formula  symmetry  system  theory  remark  result
CdPb4STe4  R3m  -  hybrid DFT (HSE06)  -  computed minimum vertical band gap 1.103 eV
Ti5SiN8  I-4  point defect N_i⁰, 28-atom simulation cell  DFT (PBE)  doubtful  computed largest spacing between adjacent energy levels near the Fermi level 0.396 eV
Ta2AsP  Imm2  point defect Si_P, biaxial ε_∥ = -1% on (001) ≡ {001}_tet, 11.1% Si  DFT (PBE)  -  average DOS within approximately ±0.4 eV of the Fermi level 0.221 states/eV per atom
In2PtSr(001) slab  Cmcm  12.0 Å thick layer  DFT (PBEsol)  doubtful: it includes the strain energy of another functional's geometry  γ_surf 1.09 J m⁻²
MoWTa(100) slab  Fmm2  6.4 Å thick layer  DFT (PBEsol)  -  E_vac − E_F 4.12 eV
2H-MoTe2  P63/mmc  I substituting for Te, 1 in 16  PET-OMat-S (machine-learned potential)  doubtful: it includes the strain energy of another functional's geometry  ΔE_sub 0.67 eV
cadmium telluride (CdTe)  -  vanadium replacing Cd, 1 in every 16 substituted  DFT (PBEsol)  doubtful: the moment doesn't fit the electron count, so bands are partly filled on this k-mesh  net magnetic moment of the simulation cell (spin only) 2.751 μB; highest spin moment of any atom 2.349 μB
Ga2InN3  P6_3mc  point defect Pb_In, 1 in every 6 substituted  DFT (PBE)  doubtful  net magnetic moment of the simulation cell (spin only) 0.125 μB; highest spin moment of any atom 0.029 μB
VTiO4(010) slab  Cmmm  13.0 Å thick layer  BLYP  -  average DOS within approximately ±0.2 eV of the Fermi level 0.358 states/eV per atom; electron spin polarization in an energy window around E_F 99.95 %; highest spin moment of any atom 1.069 μB
alpha-titanium monoxide  -  -  DFT-LDA  -  shortest interatomic contact 1.956 Å
Zn2RuLi  Fm-3m  point defect Ru_Li⁰, 32-atom simulation cell  DFT (PBEsol)  -  average DOS within approximately ±0.4 eV of the Fermi level 0.594 states/eV per atom
Ca2Sr2AsPBr2  I4/mmm  -  PET-OMAD-S+D3(BJ) (machine-learned potential)  -  Hill-averaged shear modulus G_H 28.31 GPa; VRH Young's modulus 71.01 GPa; max. Γ phonon freq. (computed cell) 249.4 1/cm; excess enthalpy over a mechanical mixture of P4/mmm SrCaAsBr and P4/mmm SrCaPBr -0.178 meV per atom; Voigt-Reuss-Hill Poisson ratio ν_VRH 0.254; polycrystalline P-wave velocity 4.588 km/s